Within DFT-PBEsol, Al2In3PSb4(11-20) (space group R3m, #160) (film thickness 4.4 Å) is found to have a theoretical band gap of 1.36 eV. monoclinic manganese metagermanate(0 0 1) (film thickness 7.7 Å) was studied in HISS (remark: not the ground state), where its theoretical band gap equals 2.95 eV. Within GW (G₀W₀@PBE), a sheet of ZrSn2S6 (space group P-31m) (3 layers) is found to have a theoretical band gap of 1.97 eV. The (110) surface of Ti2Pt2GaSb (space group I-42d) (10.7 Å film) was studied in DFT-r2SCAN (remark: doubtful: the gap is so narrow that the bands may be crossed or inverted), where its theoretical band gap equals 0.04 eV. Within DFT-PBEsol, a (10-11) slab of Ta2N (ditantalum nitride) (space group P-31m, #162) (film thickness 6.7 Å) is found to have a theoretical band gap of 0.00 eV. As measured, bulk Ta2N (hexagonal, P63/mmc) has a band gap of 0 eV (metallic, no gap). Pd2Si (palladium silicide) (space group P4/nmm, #129) was studied in DFT-HSE06, where its theoretical band gap equals 0.00 eV. When Pd2Si (P-62m) is measured, the band gap is 0 eV (a metal, no gap). Within HSE12, Sb3Te2(10-11) (space group R-3m, #166) (film thickness 10.9 Å) is found to have a theoretical band gap of 0.00 eV. A (101)-oriented slab of Ir2Ti2Mg (thickness: approx. 11 Å, indexing: ordered cell, substitution: Rh for outermost Ir) was studied in HSE03, where its theoretical band gap equals 0.00 eV. A (001)-oriented slab of GaNiO3 (~9 Å slab cut parallel to the {0001} planes of the hexagonal parent structure) was studied in DFT-HSE06, where its theoretical band gap equals 1.87 eV. AuNa5BrCl3 (space group Cm, #8) was studied in DFT-HSE06, where its theoretical band gap equals 3.29 eV. Within HISS+SOC, CuFrO(1 0 0) (space group Cmcm, #63) (film thickness 15.2 Å) is found to have a theoretical band gap of 2.02 eV. Within DFT-HSE06, a (110) film of NiAlP (about 12 Å thick (on the ordered crystal's own axes), with In for the outermost Al) is found to have a theoretical band gap of 0.00 eV.